First-principles data

| Compound | Space group | Case | Theory | Remark | Result |
|---|---|---|---|---|---|
| YNiGa | Pnma | - | r2SCAN | - | density of states within about 0.4 eV of the Fermi level 0.648 states/eV per atom |
| Y₅CuGa₄ | P4/mmm | - | HSE06 | - | computed band gap 0.00 eV |
| Al₄BN₄P | Cm | - | r2SCAN | - | volume 10.8 Å³ per atom |
| Y₃Ru₂Ni (101) surface | P4/mmm | 9.6 Å slab | HSE06 | doubtful: it includes the strain energy of another functional's geometry | surface energy 1.84 J/m² |
| MnPt₄Ni₅ | P4/m | - | PBEsol | - | density of states within about 0.4 eV of the Fermi level 1.357 states/eV per atom; spin polarisation near the Fermi level -16.53 %; largest spin moment on one atom 3.327 μB |
| BaNi₂Si | P6₃/mmc | - | r2SCAN | - | lattice constant a 4.043 Å; lattice constant c 11.14 Å; density 5.953 g/cm³; mean distance to the nearest neighbour 2.546 Å; shortest distance between two atoms 2.357 Å |
| alpha-MnMoO₄ | C2/m | Al substitutional on Mn (AlMn) (site 2 of 2), x_Al = 12.5% | PBEsol | not the ground state | net spin moment of the cell 34 μB; largest spin moment on one atom 4.032 μB |
| SrNi₄Cu₈ | I4/mmm | Co substitutional on Cu (CoCu) (9-fold site), x_Co = 12.5% | PBEsol | - | density of states within about 0.4 eV of the Fermi level 0.810 states/eV per atom; spin polarisation near the Fermi level -31.84 %; net spin moment of the cell 1.944 μB; largest spin moment on one atom 1.493 μB |
| CaRhAl₅ | P4/mmm | La substitutional on Ca (LaCa), sublattice concentration 1/4 | r2SCAN | - | density of states within about 0.4 eV of the Fermi level 0.300 states/eV per atom |
| HgSnS (112̄0) surface | P3m1 | 7.9 Å slab | LDA | - | electron affinity 4.02 eV |
| Mg₂HfPt₃ (101̄0) surface | P3̄m1 | 7.9 Å slab | r2SCAN | - | density of states within about 0.2 eV of the Fermi level 0.419 states/eV per atom |
| La₅YIn₆ | C2/m | neutral La vacancy (VLa) (site 1 of 3), periodic cell with 24 atoms | r2SCAN+SOC | - | density of states within about 0.4 eV of the Fermi level 0.736 states/eV per atom |
| LaY5AsP5 | P1 | - | PBEsol | - | energy of formation -1.64 eV per atom |
| RhAg7 | Fm-3m | Zn substituting for Ag (next to 12 Ag), 14.3% Zn | HSE06 | - | density of states within about 0.4 eV of the Fermi level 0.294 states/eV per atom |
| AgIn₂SbTe₂ | I4̄m2 | - | PBEsol | - | volume 33.6 Å³ per atom |
| Ta₂NbN₃ | P6₃/mmc | Ti substitutional on Ta (TiTa), sublattice concentration 1/16 | SevenNet-l3i5 (machine-learned potential) | - | substitution energy -1.21 eV |
| Sn₁₁Si | C2 | - | HSE06 | - | volume 29.6 Å³ per atom |
| HfPt₂Se₃Te₃ | Cm | Cl substitutional on Te (ClTe) (site 3 of 3), sublattice concentration 1/12 | rVV10 | doubtful: it relaxed to a cell whose proportions differ from the given one's by over 8% | density of states within about 0.4 eV of the Fermi level 0.272 states/eV per atom |
| NbW₆Mo₅ | Immm | neutral W vacancy (VW) (next to 6 Mo and 2 Nb), periodic cell with 24 atoms | r2SCAN | - | mean outward shift of the defect site's first shell of neighbours -0.030 Å; largest shift of a host atom 0.098 Å |
| NbMo3S2Se6 | P-6m2 | Te substituting for Se (site 3 of 3), 1 in 18 | HSE06+D3(BJ) | - | density of states within about 0.4 eV of the Fermi level 0.158 states/eV per atom |
| CsHgAlF₆ | P312 | - | r2SCAN | - | computed widest gap near the Fermi level 3.897 eV; computed gap between filled and empty levels 3.897 eV |
| SrCaPtAu | F4̄3m | - | LDA | - | volume 22.4 Å³ per atom |
| 1T-TaS₂ | P3̄m1 | In substitutional on Ta (InTa), sublattice concentration 1/9 | r2SCAN | - | density of states within about 0.4 eV of the Fermi level 0.429 states/eV per atom |
| Pt₂Si | P31m | Sc substitutional on Pt (ScPt) (11-fold site), sublattice concentration 1/18 | SOGGA | - | density of states within about 0.4 eV of the Fermi level 0.217 states/eV per atom |
| Ti6CuGa2 | P-62m | (10-10) surface, 6.3 Å film | HSE06 | - | work function 4.08 eV |
| NiAs-type ScTe | - | Ag substitutional on Sc (AgSc), sublattice concentration 1/18 | PBEsol | - | lattice constant a 4.081 Å; lattice constant c 6.847 Å; mean distance from the doped site to its 6 nearest neighbours 2.917 Å; change in volume per atom 0.627 % |
| Hf₃P | Cmcm | - | r2SCAN | - | lattice constant a 3.503 Å; lattice constant b 10.37 Å; lattice constant c 8.427 Å |
| Ba₅RhAu₂ (100) surface | Pbam | 9.0 Å slab | r2SCAN+SOC | - | density of states within about 0.2 eV of the Fermi level 0.775 states/eV per atom |
| FeTi2Si2 | P4/mbm | - | r2SCAN | - | volume 14.0 Å³ per atom |
| Au₃Ag₄ (010) surface | Immm | 4.1 Å slab | HSE06 | doubtful | work function 4.61 eV |
| Ta₂Nb₂CN₃ | Cm | - | PET-OMat-S (machine-learned potential) | - | bulk modulus 321 GPa |
| AsP₃ | R3m | neutral P vacancy (VP) (site 3 of 3), As-rich limit, 64-atom supercell | r2SCAN+D3(BJ) | doubtful: it includes the strain energy of another functional's geometry | defect formation energy 1.20 eV |